Simulation summary

Formula, Symmetry, Method, Remark, Result
Tl₄GeO₄, P-42₁c, r²SCAN, -, net spin moment 0.00 μB/atom
ErNb₃C₄, R-3m, r²SCAN, 4f levels left out, calculated band gap 0.00 eV